First-principles data

[r2SCAN with spin–orbit coupling] orthorhombic CoTe2 (Pnnm): MAE per unit volume = 1.18 MJ/m³, magnetocrystalline anisotropy energy = 0.50 meV per magnetic atom
[r2SCAN with spin–orbit coupling] MoCrNiIr (Pmmm): MAE per unit volume = 4.75 MJ/m³, magnetocrystalline anisotropy energy = 1.6 meV per magnetic atom, anisotropy field = 56 T
[r2SCAN with spin–orbit coupling] Cu2MnS4Zn (I-42m): MAE per unit volume = 0.13 MJ/m³, magnetocrystalline anisotropy energy = 0.12 meV per magnetic atom, anisotropy field = 1.3 T, dimensionless magnetic hardness (κ) = 1.69, upper limit of the energy product = 11 kJ/m³
[r2SCAN with spin–orbit coupling] IrNi6Zn (P4/mmm): MAE per unit volume = 5.30 MJ/m³, magnetocrystalline anisotropy energy = 0.43 meV per magnetic atom, anisotropy field = 21 T, dimensionless magnetic hardness (κ) = 4.16, upper limit of the energy product = 77 kJ/m³
[r2SCAN with spin–orbit coupling] GeN2PV4 (P-6m2): MAE per unit volume = -0.056 MJ/m³, magnetocrystalline anisotropy energy = -0.0081 meV per magnetic atom
[r2SCAN with spin–orbit coupling] CaMnPd6 (P4/mmm): MAE per unit volume = -0.11 MJ/m³, magnetocrystalline anisotropy energy = -0.090 meV per magnetic atom
[r2SCAN with spin–orbit coupling] CrIr5Ru2 (Fmm2): MAE per unit volume = 1.26 MJ/m³, magnetocrystalline anisotropy energy = 0.87 meV per magnetic atom
[r2SCAN with spin–orbit coupling] Ni14PSi (P4/mmm): MAE per unit volume = -0.42 MJ/m³, magnetocrystalline anisotropy energy = -0.037 meV per magnetic atom
[r2SCAN with spin–orbit coupling] Co2FeNi (P4/mmm): MAE per unit volume = 0.12 MJ/m³, magnetocrystalline anisotropy energy = 0.0081 meV per magnetic atom
[r2SCAN with spin–orbit coupling] FeHf2Ni9 (P4/mmm): MAE per unit volume = -0.054 MJ/m³, magnetocrystalline anisotropy energy = -0.024 meV per magnetic atom
[r2SCAN with spin–orbit coupling] Mn2MoNPt (P4/mmm): MAE per unit volume = 4.01 MJ/m³, magnetocrystalline anisotropy energy = 0.81 meV per magnetic atom
[r2SCAN with spin–orbit coupling] CdCrF6 (R-3): MAE per unit volume = -0.53 MJ/m³, magnetocrystalline anisotropy energy = -0.36 meV per magnetic atom
[r2SCAN with spin–orbit coupling] RbFeF4 (Pbcm): MAE per unit volume = 0.039 MJ/m³, magnetocrystalline anisotropy energy = 0.023 meV per magnetic atom
[r2SCAN with spin–orbit coupling] CrS4Ta (P2/m): MAE per unit volume = 0.094 MJ/m³, magnetocrystalline anisotropy energy = 0.070 meV per magnetic atom
[r2SCAN with spin–orbit coupling] FeInNNi2 (P4/mmm): MAE per unit volume = -0.62 MJ/m³, magnetocrystalline anisotropy energy = -0.22 meV per magnetic atom
[r2SCAN with spin–orbit coupling] MnPt6Ti5 (Immm): MAE per unit volume = 1.09 MJ/m³, magnetocrystalline anisotropy energy = 1.2 meV per magnetic atom
[r2SCAN with spin–orbit coupling] CaCo4P4Y (P4/mmm): MAE per unit volume = -0.24 MJ/m³, magnetocrystalline anisotropy energy = -0.053 meV per magnetic atom
[r2SCAN with spin–orbit coupling] Hf2NbCo (P4/mmm): MAE per unit volume = -0.30 MJ/m³, magnetocrystalline anisotropy energy = -0.14 meV per magnetic atom
[r2SCAN with spin–orbit coupling] Co2Pt3Zn (P4/mmm): MAE per unit volume = 2.06 MJ/m³, magnetocrystalline anisotropy energy = 0.53 meV per magnetic atom, anisotropy field = 7.5 T, dimensionless magnetic hardness (κ) = 2.32, upper limit of the energy product = 96 kJ/m³
[r2SCAN with spin–orbit coupling] CoIn3Sc4 (P4/mmm): MAE per unit volume = -0.038 MJ/m³, magnetocrystalline anisotropy energy = -0.039 meV per magnetic atom
[r2SCAN with spin–orbit coupling] C14 Be2Cr: MAE per unit volume = 0.0069 MJ/m³, magnetocrystalline anisotropy energy = 0.0012 meV per magnetic atom
[r2SCAN with spin–orbit coupling] BrFeO2Sr (C2/m): MAE per unit volume = 0.12 MJ/m³, magnetocrystalline anisotropy energy = 0.071 meV per magnetic atom
[r2SCAN with spin–orbit coupling] CuMnPd6 (Fm-3m): MAE per unit volume = 0.066 MJ/m³, magnetocrystalline anisotropy energy = 0.048 meV per magnetic atom
[r2SCAN with spin–orbit coupling] As2Fe2Y (I4/mmm): MAE per unit volume = 0.57 MJ/m³, magnetocrystalline anisotropy energy = 0.16 meV per magnetic atom